| Crystal | Space group | System | Theory | Remark | Result |
|---|---|---|---|---|---|
| Ba2BeO3 (barium beryllium oxide) | Cmc21, orthorhombic | - | r²SCAN | - | E_form -2.75 eV/atom |
| VCrSi4 (vanadium chromium silicide) | P4/mmm, tetragonal | - | r²SCAN | - | modulus of rigidity 165 GPa; E 388 GPa |
| La2CrVO6 (lanthanum chromium vanadium oxide) | P21/c, monoclinic | - | r²SCAN+rVV10 | - | net magnetization 0.10 Bohr magnetons per atom |
| Be3CoO4 (beryllium cobalt oxide) | I-42m, tetragonal | - | r²SCAN+U | - | E_form -2.49 eV/atom |
| intermetallic LaFe2Ga2 | I4/mmm, tetragonal | - | PBE | - | max. atomic moment 2.06 μ_B; saturation magnetisation μ_0M_s 0.45 T; abs(P(E_F)) 6 %; E(lowest non-FM order) − E(FM) 1 meV per magnetic atom |
| NiFe2VO6 (nickel iron vanadium oxide) | P21, monoclinic | - | r²SCAN | - | mass density 5.35 g cm⁻³; ΔE vs. competing phases 59 meV/atom; cohesive energy (E_coh) 5.41 eV/atom |
| YRuSb (yttrium ruthenium antimonide) | F-43m, cubic | - | r²SCAN | - | average volume per atom 23.0 Å3/atom |
| PbCdSe2 (lead cadmium selenide) | P3m1, trigonal | - | r²SCAN+rVV10 | - | E_form -0.67 eV/atom |
| Sr5Sm2O8 (strontium samarium oxide) | P-3m1, trigonal | compare: mixture | PBEsol against the same mixture | - | formation energy with respect to competing phases (PBEsol) 79 meV/atom |
| beryllium silicon nitride | Pm, monoclinic | - | r²SCANh | - | calculated band-gap energy 5.87 eV |
| Sr2CrMoO6 (strontium chromium molybdenum oxide) | C2/m, monoclinic | - | r²SCAN+U | - | mass density 5.77 g cm⁻³; ΔE vs. competing phases -9 meV/atom |
| MgSe4Tm2 spinel | - | - | HSEsol | 4f levels left out | calculated band-gap energy 2.15 eV |